Relaxed structures from a DFT study of interstitial O near the interface of orthorhombic Hf0.5Zr0.5O2(100) on amorphous SiO2

They can include metastable forms and reference structures, such as a clean host or a free molecule. Learned potentials proposed many of the starting structures, and made any amorphous part.

A periodic cell (Hf25O175Si37Zr25), relaxed in r2SCAN:
262
Lattice="11.3069 0 0 0.0483 11.343 0 0 0 25.8547" pbc="T T T"
O 11.185 10.274 0.02
O 6.737 1.057 0.164
O 2.874 6 0.164
O 4.943 7.646 0.224
O 9.311 1.87 0.275
O 0.341 6.766 0.304
O 7.265 8.831 0.256
O 4.873 4.092 0.405
O 2.446 10.914 0.366
Zr 2.441 1.836 0.946
Zr 9.116 4.108 0.934
Hf 1.091 4.956 0.924
Hf 3.563 9.304 1.066
Zr 11.312 8.602 1.164
Zr 4.656 5.828 1.281
Zr 6.845 10.685 1.273
Hf 10.478 0.611 1.433
Hf 5.916 2.758 1.364
Hf 8.246 7.389 1.391
O 8.809 10.731 1.742
O 4.266 1.566 1.771
O 10.924 3.664 1.807
O 6.609 6.178 1.838
O 1.874 8.43 1.877
O 0.96 1.083 2.449
O 7.705 3.297 2.424
O 2.043 3.416 2.426
O 5.34 10.072 2.402
O 9.939 7.916 2.534
O 8.914 5.595 2.56
O 3.255 5.589 2.68
O 4.184 7.922 2.658
O 11.061 10.229 2.669
O 6.491 1.01 2.763
O 0.737 6.102 2.915
O 5.308 4.006 3.004
O 7.509 8.655 2.975
O 3.031 10.699 3.014
O 9.8 1.597 3.113
Zr 4.617 0.483 3.639
Zr 0.281 2.852 3.606
Zr 7.07 5.089 3.628
Zr 2.454 7.329 3.617
Zr 9.291 9.702 3.711
Hf 7.956 1.784 4.043
Hf 3.444 4.071 4.021
Hf 10.346 6.283 3.976
Hf 5.674 8.582 3.965
Hf 1.276 10.881 3.969
O 3.523 1.983 4.442
O 10.368 4.237 4.497
O 5.862 6.527 4.463
O 1.262 8.791 4.496
O 8.107 11.071 4.548
O 0.547 1.286 5.013
O 9.592 8.072 5.019
O 5.104 10.315 5.025
O 7.303 3.541 5.061
O 2.762 5.815 5.131
O 1.7 3.559 5.232
O 8.504 5.786 5.169
O 3.965 8.069 5.254
O 10.741 10.387 5.263
O 6.234 1.266 5.4
O 9.218 2.039 5.74
O 4.676 4.231 5.719
O 0.179 6.521 5.711
O 6.988 8.788 5.73
O 2.505 11.099 5.696
Zr 2.344 1.819 6.291
Zr 9.133 4.065 6.303
Zr 4.575 6.329 6.291
Zr 0.083 8.629 6.261
Zr 6.913 10.84 6.39
Hf 8.155 7.325 6.479
Hf 10.44 0.683 6.588
Hf 3.649 9.678 6.588
Hf 5.887 2.882 6.672
Hf 1.373 5.14 6.661
O 6.441 6.049 7.03
O 1.929 8.538 7.11
O 4.16 1.758 7.189
O 10.977 3.969 7.151
O 8.8 10.973 7.17
O 0.872 1.18 7.605
O 9.789 8.064 7.634
O 5.31 10.289 7.634
O 7.651 3.429 7.741
O 3.141 5.669 7.709
O 8.829 5.691 7.809
O 11.162 10.256 7.804
O 4.263 7.984 7.869
O 6.565 1.14 8.034
O 2.012 3.43 7.959
O 0.714 6.316 8.323
O 7.211 7.962 8.304
O 7.445 9.392 8.412
O 3.07 10.835 8.373
O 9.807 1.787 8.451
O 5.248 3.926 8.453
Zr 6.923 5.248 8.914
Zr 2.478 7.448 8.879
Zr 9.426 9.904 8.904
Zr 4.754 0.673 8.971
Zr 0.195 2.932 8.975
Hf 10.175 6.5 9.181
Hf 1.284 10.885 9.183
Hf 7.956 1.968 9.382
Hf 3.434 4.072 9.376
Hf 5.574 8.721 9.37
O 5.569 6.541 9.693
O 1.201 8.801 9.657
O 10.314 4.424 9.829
O 3.535 1.998 10.008
O 8.344 0.002 10.066
O 0.694 1.278 10.109
O 9.569 8.266 10.22
O 2.695 5.863 10.279
O 5.115 10.528 10.305
O 7.301 3.751 10.426
O 8.397 6.044 10.391
O 10.796 10.47 10.411
O 3.868 8.247 10.574
O 6.221 1.488 10.666
O 1.605 3.594 10.661
O 11.277 6.614 11.024
O 6.929 8.945 10.99
O 4.631 4.306 11.102
O 9.17 2.273 11.186
O 2.272 10.87 11.153
Zr 2.187 1.605 11.547
Zr 9.043 4.343 11.502
Zr 4.429 6.414 11.488
Zr 0.152 8.721 11.479
Hf 9.943 0.455 11.714
Zr 6.731 10.985 11.716
Hf 8.222 7.616 11.842
Hf 1.201 5.321 11.864
Hf 5.909 3.076 12.141
O 6.373 6.413 12.166
O 1.836 8.266 12.316
Hf 3.362 9.56 12.355
O 10.861 4.039 12.53
O 0.257 1.522 12.61
O 8.442 11.135 12.665
O 2.977 5.833 12.866
O 9.882 8.236 12.888
O 3.471 0.994 13.004
O 8.77 5.862 13.002
O 10.965 10.381 12.979
O 5.182 10.412 13.145
O 6.083 1.3 13.17
O 4.607 7.78 13.212
O 1.889 3.295 13.292
O 7.454 3.85 13.251
Si 0.271 2.906 13.42
O 4.53 3.441 13.617
Si 6.103 7.279 13.586
O 7.293 8.323 13.554
Si 4.798 0.533 13.825
O 0.767 5.894 13.797
Si 10.321 9.321 14.04
Si 7.813 5.198 14.161
O 2.695 9.892 14.21
Si 3.152 3.53 14.413
Si 2.245 6.145 14.355
O 6.486 6.062 14.633
O 0.291 8.747 14.835
O 11.025 2.71 14.876
O 2.857 4.904 15.205
O 2.517 7.463 15.223
Si 1.86 8.95 15.207
O 9.188 9.629 15.151
O 4.763 0.693 15.45
O 2.849 2.365 15.504
O 8.7 5.009 15.495
O 0.352 0.299 15.973
Si 11.059 1.777 16.194
Si 4.09 1.85 16.399
O 9.523 7.372 16.464
O 9.506 1.588 16.595
O 5.04 3.174 16.57
Si 9.205 8.959 16.642
Si 9.415 5.784 16.738
O 1.771 9.562 16.725
O 10.81 5.023 17.061
Si 0.534 10.513 17.156
O 0.548 2.637 17.309
O 7.493 3.081 17.332
O 7.778 9.148 17.437
O 10.437 9.706 17.41
Si 6.036 3.587 17.777
O 3.663 1.405 17.903
Si 8.699 2.172 17.862
Si 11.091 3.813 18.119
O 8.634 5.578 18.123
O 6.095 5.16 18.183
O 0.788 0.017 18.505
O 8.092 0.929 18.68
O 9.74 3.097 18.706
Si 7.076 8.912 18.909
Si 7.344 5.811 19.03
O 5.573 2.736 19.071
O 5.462 9.05 19.188
O 0.683 4.322 19.334
O 7.323 7.383 19.326
Si 4.259 1.842 19.366
O 1.287 6.899 19.684
O 7.786 9.957 19.917
Si 8.445 0.059 19.989
Si 0.313 10.953 19.98
O 4.717 0.521 20.149
O 0.57 9.376 20.056
O 10.065 11.233 20.133
O 3.304 2.655 20.411
O 7.492 5.056 20.445
Si 1.175 5.432 20.366
O 3.091 8.726 20.424
Si 1.554 8.234 20.569
Si 4.697 8.784 20.617
O 2.644 5.101 20.921
O 1.002 0.442 21.131
O 5.092 4.372 21.204
O 7.962 0.892 21.26
Si 3.582 3.912 21.434
O 5.199 7.429 21.355
Si 4.696 0.148 21.73
Si 6.592 4.614 21.711
O 0.193 5.516 21.657
O 5.084 9.923 21.709
O 1.069 7.941 22.092
O 7.215 3.251 22.29
O 3.266 0.394 22.377
Si 7.231 1.655 22.442
Si 1.698 0.65 22.557
O 5.741 1.049 22.57
Si 0.46 6.616 22.823
O 6.508 5.763 22.852
Si 5.471 7.012 22.9
O 3.394 3.677 23.032
O 1.412 2.134 23.139
O 4.094 6.67 23.66
O 10.403 6.765 23.67
O 6.18 8.213 23.75
O 1.222 10.923 23.666
O 8.094 1.377 23.788
O 1.619 6.203 23.855
Si 2.524 2.845 24.123
Si 2.827 6.94 24.668
O 3.321 1.723 24.953
O 2.654 8.469 25.163
Si 7.931 1.892 25.284
Si 10.192 6.437 25.258
Si 5.884 8.672 25.253
Si 1.14 11.104 25.254
O 1.884 3.58 25.472
O 10.687 4.784 25.504
O 7.438 3.396 25.635
O 5.213 10.1 25.63
O 0.601 1.23 25.779
O 8.645 5.893 25.803
O 9.689 7.985 25.842

A periodic cell (Hf25O175Si37Zr25, charge +1, net moment 1 μB), relaxed in r2SCAN:
262
Lattice="11.3069 0 0 0.0483 11.343 0 0 0 25.8547" pbc="T T T"
O 2.824 5.991 0.049
O 11.175 10.264 0.025
O 6.739 1.077 0.156
O 4.711 7.777 0.223
O 9.308 1.893 0.284
O 0.337 6.767 0.277
O 7.162 8.814 0.272
O 2.442 10.851 0.328
O 4.859 4.167 0.412
Zr 9.099 4.129 0.945
Zr 2.43 1.848 0.969
Hf 1.057 4.959 0.959
Zr 4.614 5.925 1.243
Zr 11.32 8.593 1.174
Zr 6.866 10.726 1.281
Hf 10.479 0.613 1.429
Hf 5.901 2.811 1.351
Hf 8.223 7.413 1.389
Hf 3.646 9.534 1.359
O 1.956 8.433 1.738
O 8.816 10.732 1.711
O 4.264 1.587 1.792
O 10.909 3.691 1.835
O 6.556 6.232 1.82
O 7.692 3.336 2.419
O 2.025 3.421 2.448
O 0.964 1.088 2.469
O 9.929 7.936 2.542
O 5.378 10.129 2.489
O 3.202 5.602 2.597
O 8.875 5.634 2.572
O 6.508 1.055 2.733
O 4.19 7.953 2.736
O 11.065 10.237 2.667
O 0.704 6.158 2.894
O 5.298 4.011 3.021
O 7.509 8.668 2.982
O 3.049 10.726 3.019
O 9.804 1.614 3.102
Zr 0.273 2.863 3.634
Zr 7.058 5.123 3.648
Zr 2.432 7.327 3.621
Zr 4.686 0.574 3.694
Zr 9.292 9.704 3.722
Hf 7.974 1.835 4.016
Hf 3.438 4.094 4
Hf 10.306 6.319 4.006
Hf 5.698 8.597 4.03
Hf 1.255 10.915 4
O 1.27 8.813 4.438
O 3.5 2.001 4.457
O 10.348 4.254 4.5
O 5.85 6.542 4.474
O 8.086 11.107 4.501
O 9.59 8.104 5.048
O 0.515 1.302 5.05
O 7.309 3.573 5.053
O 2.783 5.83 5.082
O 5.079 10.365 5.078
O 1.699 3.57 5.23
O 8.498 5.827 5.212
O 10.75 10.402 5.242
O 6.178 1.317 5.311
O 3.971 8.099 5.296
O 9.173 2.016 5.742
O 4.674 4.255 5.711
O 0.232 6.546 5.674
O 6.977 8.824 5.711
O 2.485 11.085 5.713
Zr 2.328 1.816 6.316
Zr 9.138 4.087 6.307
Zr 4.581 6.361 6.303
Zr 0.121 8.645 6.251
Zr 6.882 10.92 6.315
Hf 10.381 0.645 6.629
Hf 8.134 7.407 6.594
Hf 5.849 2.908 6.665
Hf 1.386 5.154 6.655
Hf 3.678 9.697 6.653
O 10.99 4.019 7.143
O 6.442 6.198 7.08
O 1.955 8.55 7.11
O 8.718 10.775 7.124
O 4.168 1.72 7.196
O 0.84 1.148 7.619
O 9.94 7.947 7.625
O 7.614 3.498 7.708
O 3.161 5.668 7.685
O 5.46 10.245 7.721
O 8.812 5.695 7.84
O 11.099 10.227 7.788
O 2.022 3.398 7.936
O 4.301 7.992 7.881
O 6.586 1.19 7.971
O 9.769 1.911 8.338
O 0.765 6.261 8.34
O 5.249 3.948 8.432
O 7.524 8.394 8.357
O 3.086 10.819 8.388
Zr 9.287 9.617 8.825
Zr 6.952 5.282 8.924
Zr 2.525 7.427 8.902
Zr 4.814 0.63 9.011
Zr 0.198 2.909 8.952
Hf 10.232 6.406 9.203
Hf 1.235 10.816 9.166
Hf 7.925 2.117 9.313
Hf 5.705 8.706 9.34
Hf 3.444 4.027 9.376
O 1.21 8.752 9.64
O 8.707 0.224 9.697
O 5.655 6.59 9.682
O 10.315 4.373 9.822
O 7.748 10.54 9.912
O 3.556 1.95 10.001
O 0.57 1.206 10.129
O 2.731 5.807 10.265
O 9.589 8.131 10.259
O 7.271 3.765 10.44
O 8.413 5.983 10.42
O 10.751 10.324 10.372
O 5.04 10.464 10.371
O 3.867 8.184 10.541
O 6.294 1.415 10.624
O 1.61 3.528 10.636
O 11.322 6.542 11.033
O 9.188 2.268 11.133
O 4.65 4.269 11.08
O 6.791 8.78 11.091
O 2.235 10.845 11.132
Zr 2.187 1.551 11.532
Zr 9.055 4.299 11.533
Zr 4.461 6.401 11.473
Zr 0.135 8.656 11.474
Hf 10.093 0.458 11.618
Zr 6.645 10.886 11.801
Hf 1.248 5.263 11.874
Hf 8.22 7.544 11.879
Hf 5.918 3.039 12.14
O 6.377 6.315 12.209
O 1.845 8.235 12.293
Hf 3.365 9.516 12.304
O 8.476 11.134 12.397
O 10.881 4.007 12.535
O 0.312 1.504 12.633
O 3.013 5.812 12.852
O 9.877 8.217 12.898
O 3.451 0.985 12.996
O 8.773 5.817 13.037
O 10.958 10.374 12.958
O 6.042 1.243 13.156
O 4.62 7.746 13.191
O 5.133 10.365 13.227
O 1.909 3.309 13.29
O 7.461 3.797 13.258
Si 0.3 2.892 13.44
O 4.551 3.418 13.608
Si 6.096 7.218 13.61
O 7.292 8.259 13.597
O 0.803 5.87 13.789
Si 4.75 0.508 13.856
Si 10.33 9.318 14.031
Si 7.798 5.147 14.183
O 2.679 9.889 14.158
Si 2.281 6.142 14.341
Si 3.176 3.534 14.411
O 6.468 6.002 14.663
O 0.3 8.734 14.815
O 11.029 2.673 14.879
O 9.202 9.645 15.142
O 2.906 4.913 15.198
O 2.544 7.468 15.193
Si 1.871 8.947 15.173
O 4.736 0.694 15.473
O 2.846 2.375 15.499
O 8.685 4.96 15.513
O 0.339 0.264 16.002
Si 11.045 1.742 16.201
Si 4.075 1.866 16.415
O 9.497 7.356 16.415
O 9.489 1.577 16.599
O 5.038 3.182 16.566
Si 9.207 8.946 16.624
Si 9.409 5.773 16.726
O 1.794 9.541 16.697
O 10.81 5.012 17.029
Si 0.55 10.462 17.166
O 0.543 2.601 17.306
O 7.485 3.094 17.337
O 7.786 9.158 17.425
O 10.456 9.647 17.411
Si 6.03 3.613 17.77
O 3.645 1.442 17.922
Si 8.691 2.184 17.863
Si 11.096 3.804 18.085
O 6.1 5.192 18.149
O 8.651 5.598 18.13
O 0.883 11.249 18.541
O 8.07 0.955 18.691
O 9.744 3.109 18.694
Si 7.077 8.933 18.893
Si 7.343 5.834 19.011
O 5.551 2.794 19.08
O 5.46 9.087 19.169
O 0.735 4.324 19.259
O 7.311 7.403 19.314
Si 4.249 1.886 19.378
O 1.311 6.919 19.673
O 7.784 9.973 19.911
Si 8.44 0.076 19.988
Si 0.308 10.931 20.017
O 10.063 11.254 20.102
O 4.72 0.566 20.158
O 0.527 9.36 20.247
Si 1.138 5.438 20.316
O 3.297 2.686 20.435
O 7.464 5.07 20.425
O 3.086 8.758 20.435
Si 1.572 8.215 20.618
Si 4.698 8.825 20.595
O 2.548 5.092 21.006
O 0.986 0.478 21.139
O 5.046 4.455 21.228
O 7.966 0.903 21.27
O 5.207 7.469 21.33
Si 3.554 3.936 21.466
O 0.029 5.529 21.508
Si 4.694 0.178 21.732
Si 6.57 4.647 21.696
O 5.083 9.954 21.699
O 1.177 7.796 22.152
O 7.172 3.275 22.274
O 3.261 0.412 22.387
Si 7.225 1.679 22.436
Si 1.692 0.664 22.56
O 5.742 1.059 22.589
O 6.529 5.814 22.835
Si 0.392 6.487 22.759
Si 5.453 7.025 22.863
O 3.414 3.657 23.068
O 1.405 2.137 23.174
O 4.047 6.565 23.531
O 1.533 5.823 23.706
O 10.393 6.738 23.664
O 1.219 10.92 23.664
O 8.101 1.427 23.781
O 6.02 8.242 23.79
Si 2.523 2.841 24.151
Si 2.717 6.649 24.433
O 2.292 8.223 24.786
O 3.322 1.722 24.99
Si 7.932 1.919 25.281
Si 10.176 6.442 25.259
Si 5.755 8.728 25.292
Si 1.126 11.092 25.251
O 1.882 3.567 25.519
O 10.668 4.786 25.525
O 7.425 3.418 25.642
O 5.163 10.182 25.727
O 0.607 1.217 25.796
O 8.63 5.907 25.809
O 9.681 7.997 25.848

A periodic cell (Hf25O175Si37Zr25, charge +2), relaxed in r2SCAN:
262
Lattice="11.3069 0 0 0.0483 11.343 0 0 0 25.8547" pbc="T T T"
O 9.694 7.978 -0.001
O 11.188 10.27 0.031
O 2.864 5.995 0.119
O 6.731 1.066 0.154
O 4.927 7.663 0.237
O 9.302 1.884 0.286
O 0.344 6.774 0.314
O 7.259 8.835 0.252
O 2.459 10.932 0.339
O 4.868 4.129 0.393
Zr 2.403 1.839 0.979
Zr 9.106 4.107 0.95
Hf 1.085 4.978 0.993
Hf 3.59 9.355 1.133
Zr 11.308 8.608 1.184
Hf 5.904 2.775 1.346
Zr 4.652 5.855 1.291
Zr 6.843 10.697 1.264
Hf 10.461 0.608 1.43
Hf 8.229 7.391 1.397
O 8.802 10.73 1.73
O 4.244 1.59 1.777
O 10.918 3.676 1.83
O 6.601 6.182 1.841
O 1.884 8.44 1.858
O 7.683 3.312 2.424
O 5.332 10.078 2.414
O 0.942 1.078 2.464
O 2.022 3.394 2.451
O 9.92 7.921 2.547
O 3.176 5.573 2.618
O 8.898 5.601 2.578
O 6.476 1.025 2.734
O 4.173 7.904 2.673
O 11.048 10.227 2.676
O 0.698 6.119 2.919
O 5.283 4.033 2.99
O 7.493 8.652 2.972
O 3.021 10.699 2.989
O 9.789 1.608 3.108
Zr 4.617 0.508 3.632
Zr 0.256 2.842 3.633
Zr 7.065 5.103 3.649
Zr 2.436 7.316 3.623
Zr 9.277 9.691 3.717
Hf 7.948 1.808 4.015
Hf 3.429 4.069 4.003
Hf 10.305 6.3 4.01
Hf 5.665 8.582 3.979
Hf 1.262 10.884 3.98
O 3.496 1.974 4.454
O 10.339 4.235 4.512
O 5.828 6.523 4.457
O 1.258 8.793 4.472
O 8.076 11.088 4.506
O 0.512 1.275 5.047
O 7.298 3.548 5.056
O 2.771 5.804 5.098
O 9.578 8.085 5.051
O 5.071 10.336 5.051
O 1.688 3.546 5.233
O 8.483 5.811 5.213
O 10.728 10.382 5.247
O 6.178 1.292 5.328
O 3.946 8.081 5.266
O 9.167 1.999 5.746
O 4.674 4.235 5.708
O 0.215 6.525 5.693
O 6.955 8.798 5.694
O 2.484 11.067 5.71
Zr 0.107 8.628 6.245
Zr 2.322 1.793 6.303
Zr 9.13 4.069 6.299
Zr 4.576 6.34 6.278
Zr 6.868 10.892 6.294
Hf 10.374 0.623 6.611
Hf 1.382 5.132 6.65
Hf 8.119 7.395 6.578
Hf 3.67 9.679 6.634
Hf 5.847 2.881 6.657
O 6.432 6.186 7.077
O 1.95 8.538 7.12
O 8.704 10.758 7.126
O 4.156 1.709 7.204
O 10.977 4 7.155
O 0.827 1.133 7.623
O 9.921 7.936 7.629
O 7.608 3.482 7.711
O 3.159 5.653 7.687
O 5.444 10.231 7.718
O 8.801 5.683 7.839
O 11.091 10.207 7.792
O 2.014 3.384 7.937
O 4.3 7.979 7.87
O 6.568 1.179 7.989
O 0.763 6.252 8.343
O 9.751 1.887 8.354
O 5.249 3.941 8.434
O 7.507 8.389 8.36
O 3.079 10.805 8.383
Zr 9.279 9.605 8.807
Zr 0.19 2.9 8.949
Zr 6.942 5.272 8.911
Zr 2.516 7.413 8.885
Zr 4.793 0.621 9.002
Hf 10.227 6.393 9.191
Hf 1.227 10.823 9.156
Hf 7.905 2.115 9.312
Hf 5.687 8.695 9.317
Hf 3.441 4.021 9.359
O 8.681 0.203 9.69
O 5.658 6.595 9.684
O 1.217 8.753 9.654
O 10.313 4.366 9.827
O 7.701 10.561 9.873
O 3.549 1.946 9.997
O 0.555 1.203 10.142
O 2.729 5.8 10.262
O 9.586 8.127 10.256
O 7.268 3.761 10.444
O 8.415 5.973 10.416
O 10.738 10.325 10.366
O 5.029 10.446 10.389
O 3.864 8.18 10.536
O 6.281 1.415 10.642
O 1.604 3.523 10.632
O 11.325 6.55 11.029
O 9.18 2.255 11.138
O 4.646 4.269 11.081
O 6.825 8.806 11.101
O 2.238 10.858 11.118
Zr 2.183 1.564 11.531
Zr 9.052 4.289 11.533
Zr 4.454 6.385 11.465
Zr 0.122 8.664 11.465
Hf 10.107 0.464 11.623
Zr 6.638 10.918 11.812
Hf 1.245 5.258 11.861
Hf 8.244 7.525 11.852
Hf 5.915 3.048 12.152
O 6.382 6.33 12.196
Hf 3.398 9.54 12.245
O 1.861 8.258 12.278
O 8.481 11.119 12.374
O 10.882 4.01 12.529
O 0.31 1.506 12.654
O 3.001 5.829 12.847
O 9.868 8.214 12.894
O 3.457 0.997 12.989
O 8.779 5.827 13.031
O 10.952 10.362 12.952
O 6.047 1.253 13.176
O 4.619 7.751 13.176
O 5.125 10.378 13.233
O 1.909 3.322 13.284
O 7.46 3.814 13.266
Si 0.3 2.904 13.448
O 4.548 3.433 13.614
Si 6.091 7.226 13.591
O 7.268 8.305 13.552
O 0.794 5.897 13.776
Si 4.746 0.522 13.867
Si 10.316 9.312 14.032
O 2.648 9.88 14.099
Si 7.82 5.158 14.193
Si 2.273 6.156 14.339
Si 3.171 3.542 14.417
O 6.503 6.047 14.661
O 0.293 8.73 14.804
O 11.032 2.73 14.89
O 9.181 9.628 15.135
O 2.894 4.927 15.193
O 2.542 7.484 15.186
Si 1.86 8.957 15.16
O 4.714 0.699 15.479
O 2.834 2.383 15.498
O 8.709 4.979 15.516
O 0.335 0.312 15.96
Si 11.041 1.786 16.206
Si 4.056 1.873 16.429
O 9.515 7.369 16.437
O 9.484 1.606 16.588
O 5.015 3.19 16.578
Si 9.211 8.957 16.638
O 1.799 9.598 16.66
Si 9.416 5.785 16.751
O 10.814 5.032 17.073
Si 0.55 10.521 17.134
O 0.535 2.631 17.323
O 7.466 3.092 17.335
O 7.795 9.161 17.44
O 10.466 9.692 17.379
Si 6.015 3.607 17.787
O 3.619 1.438 17.927
Si 8.677 2.188 17.861
Si 11.082 3.815 18.129
O 8.628 5.596 18.13
O 6.083 5.182 18.181
O 0.824 0.002 18.489
O 8.072 0.942 18.675
O 9.721 3.111 18.704
Si 7.087 8.933 18.913
Si 7.333 5.83 19.031
O 5.539 2.765 19.083
O 5.472 9.089 19.185
O 0.686 4.315 19.337
O 7.317 7.401 19.328
Si 4.227 1.873 19.386
O 1.26 6.913 19.665
O 7.81 9.971 19.922
Si 8.457 0.081 19.981
Si 0.326 10.966 19.964
O 0.552 9.387 20.064
O 10.084 11.285 20.096
O 4.683 0.549 20.167
O 3.274 2.684 20.436
O 7.472 5.068 20.443
Si 1.16 5.448 20.35
O 3.084 8.729 20.399
Si 1.546 8.243 20.551
Si 4.69 8.807 20.598
O 2.629 5.144 20.926
O 1.032 0.444 21.121
O 5.074 4.39 21.236
O 7.986 0.913 21.258
O 5.204 7.453 21.336
Si 3.558 3.949 21.44
O 0.164 5.526 21.634
Si 4.692 0.166 21.742
Si 6.585 4.626 21.714
O 5.051 9.936 21.712
O 1.075 7.943 22.083
O 7.207 3.266 22.298
O 3.28 0.436 22.433
Si 7.243 1.668 22.434
Si 1.7 0.649 22.556
O 5.76 1.046 22.575
Si 0.44 6.623 22.794
O 6.508 5.786 22.853
Si 5.479 7.036 22.875
O 3.34 3.726 23.043
O 1.395 2.118 23.18
O 4.086 6.701 23.628
O 10.397 6.769 23.668
O 1.219 10.913 23.663
O 8.108 1.397 23.785
O 1.598 6.193 23.829
O 6.162 8.234 23.751
Si 2.495 2.877 24.126
Si 2.813 6.924 24.614
O 3.351 1.801 24.984
Si 10.195 6.435 25.247
O 2.623 8.436 25.187
Si 1.132 11.102 25.246
Si 7.928 1.904 25.276
Si 5.87 8.679 25.254
O 1.851 3.588 25.499
O 10.696 4.793 25.532
O 7.429 3.405 25.646
O 5.197 10.106 25.651
O 0.597 1.228 25.785
O 8.654 5.89 25.811
